Computed values

RuCa4 [Pm-3m, No. 221]
functional: HSE06 hybrid DFT
density of states within about 0.2 eV of the Fermi energy: 0.531 states/eV per atom
shear modulus (VRH average): 15.28 GPa
E_Hill: 39.06 GPa
elastic modulus C11: 61.02 GPa
elastic modulus C12: 13.47 GPa
elastic modulus C44: 11.28 GPa